Compound	Symmetry	Method	Result
monoclinic FeU2Se5	C2/c	DFT-r2SCAN	nearest neighbours (Fe–Se) 2.60 Å; nearest neighbours (U–Se) 2.79 Å
trigonal Sr2Ni3	P-3m1	r2SCAN+rVV10	elastic constant (C11) 124 GPa; elastic constant (C12) 43.1 GPa; elastic constant (C13) 7.6 GPa; elastic constant (C33) 56.2 GPa; elastic constant (C44) 4.7 GPa; elastic constant (C14) -0.8 GPa
hexagonal SrY2Ga6	P6/mmm	DFT-r2SCAN	nearest neighbours (Ga–Ga) 2.39 Å; nearest neighbours (Y–Ga) 3.25 Å; nearest neighbours (Sr–Ga) 3.27 Å
tetragonal LiAgAl2Te4	I-4	r2SCAN+rVV10	elastic constant (C16) -0.6 GPa